Computed values

According to rVV10, niobium incorporated on the tantalum sublattice (Nb_Ta) (site 3 of 4) in tantalum molybdenum selenide Ta₄MoSe₁₀ (Cm) (1 in every 12 substituted) has a density of states within about 0.4 eV of the Fermi energy of 0.577 states/eV per atom.
At the DFT-HSE06 level, a neutral vacancy on the phosphorus sublattice (V_P) (site 3 of 4) in gold indium phosphide Au₄InP₁₀ (R3m) (30-site supercell) shows a density of states within about 0.4 eV of the Fermi energy of 0.198 states/eV per atom.
According to SCAN+rVV10, a neutral vacancy on the hafnium sublattice (V_Hf) (14-fold site) in Hf₆BGe₂ (P31m) (27-site supercell) has a density of states within about 0.4 eV of the Fermi energy of 0.701 states/eV per atom.
According to DFT-PBEsol, Ga₆Y₂As₇N (Amm2) has a density of states within about 0.4 eV of the Fermi energy of 0.216 states/eV per atom.